## beta-Ga$_{2}$O$_{3}$, Pb substituting for Ga, charge 0, spin 1/2, on the Ga site with 6 O at a mean 2.00 Å, about Cs symmetry, nucleus: Ga with 4 O at 1.81 to 1.85 Å, 3.44 Å from the atom with the most spin, mean of 2 alike
r2SCAN on HSE06 geometries results
remark: this charge is never the stable one; the isotropic part lacks core polarization; in a test radical the isotropic part was over 25% off the all-electron value
Fermi contact term for ⁶⁹Ga: 37.4 MHz
b(⁶⁹Ga) (axial hf term, A∥ = a + 2b): 1.93 MHz